First-principles data

Within DFT-r2SCAN, bismuth oxysulfide [C2/c] is found to have a first-neighbor distance r(Bi–O) of 2.16 angstrom and a first-neighbor distance r(Bi–S) of 2.80 angstrom. Ba5AuP [P2_1/m] was studied in r²SCAN+rVV10, where its first-neighbor distance r(Ba–P) equals 3.12 angstrom and its first-neighbor distance r(Ba–Au) equals 3.28 angstrom. Fe2IrPd [P4/mmm] was studied in DFT-r2SCAN, where its first-neighbor distance r(Fe–Ir) equals 2.59 angstrom and its first-neighbor distance r(Fe–Pd) equals 2.67 angstrom. RbTlSe4 [Cm] was studied in r²SCAN+rVV10, where its Se–Se nearest-neighbor distance equals 2.39 angstrom, its first-neighbor distance r(Tl–Se) equals 3.13 angstrom and its first-neighbor distance r(Rb–Se) equals 3.50 angstrom. Within DFT-r2SCAN, FrPaO3 [Pm-3m] is found to have a first-neighbor distance r(Pa–O) of 2.23 angstrom and a first-neighbor distance r(Fr–O) of 3.15 angstrom. Within DFT-r2SCAN, HfPd6Al [P4/mmm] is found to have a Pd–Pd nearest-neighbor distance of 2.75 angstrom, a first-neighbor distance r(Pd–Al) of 2.76 angstrom and a first-neighbor distance r(Hf–Pd) of 2.79 angstrom. C14H8Se2 [P21/c] was studied in r²SCAN+rVV10, where its first-neighbor distance r(C–H) equals 1.08 angstrom, its C–C nearest-neighbor distance equals 1.38 angstrom and its first-neighbor distance r(C–Se) equals 1.88 angstrom. Within DFT-r2SCAN, Co4Au2Si7 [C2/m] is found to have a first-neighbor distance r(Co–Si) of 2.23 angstrom and a first-neighbor distance r(Co–Au) of 2.60 angstrom.